DFT results

Ba3HfSn2O9 (space group P4/mmm, no. 123), pressurized to 3 GPa
functional: PBEsol
atomic volume: 14 Å³/atom

GaAlAsSb (space group R3m, no. 160)
functional: PBE
remark: doubtful
Hill shear modulus: 30.23 GPa
aggregate Young's modulus Y (VRH): 76.04 GPa
C11: 93.96 GPa
C12: 33.52 GPa
C13: 26.56 GPa
C33: 109.8 GPa

MgCuGaAl3O8 (space group R3m, no. 160)
functional: PBEsol
theoretical density: 4.477 g cm⁻³
mean nearest-neighbour (NN) spacing: 1.928 Å
lattice parameter a: 5.740 Å
lattice parameter c: 14.29 Å
⟨dNN⟩ (Cu site, 4-fold coordination): 1.959 Å

Mg2CdSnO4 (space group Pm, no. 6)
functional: rev-vdW-DF2
E_form: -1.9 eV/atom

BaAl2SnO6 (space group R32, no. 155), pressurized to 7.5 GPa
functional: PBEsol
lattice parameter a: 5.287 Å
lattice parameter c: 13.14 Å
theoretical density: 6.361 g cm⁻³
mean nearest-neighbour (NN) spacing: 1.977 Å

Mg3Zn2Cd3Se8 (space group Pm, no. 6)
functional: LDA
E_form: -0.8 eV/atom

phosphorus(III) bromide (space group P63, no. 173), (0001)-plane biaxial strain: +1%, cell clamped out of plane
functional: rev-vdW-DF2
computed minimum direct band gap: 2.921 eV

Fe2SeTe (space group P-6m2), +3% uniaxial strain along [1-100]
functional: PBEsol
DOS within ~0.2 eV of EF: 0.989 states/eV per atom
spin polarization near the Fermi level: -29.40 %
highest spin magnetic moment among all atomic sites: 1.752 μB
strain energy per atom: 4.617 meV/atom
uniaxial stress (+ tensile, − compressive): 3.137 GPa